Simulation summary

rocksalt magnesium monoxide, -0.75% uniaxial strain along [110] by PW91 -> electron effective mass 0.34 m_e
CrAl5 [P6322], -1.5% biaxial strain in the (0001) plane by MACE-MPA-0 (machine-learned potential) -> energy relative to the unstrained cell 4.086 meV/atom, mean in-plane stress, positive in tension -3.121 GPa
monoclinic zirconium titanium sulfide ZrTiS4 [P2/c, no. 13] by DFT (PBEsol) -> volume 20.9 Å³/atom
Mo3Ag [Pm-3n] by DFT (PBE) -> volume 16.0 Å³/atom